Calculated properties

r²SCAN+rVV10 gives hexagonal TiWO2 (space group P-6) a density of states within about 0.4 eV of the Fermi level of 0.619 states/eV per atom.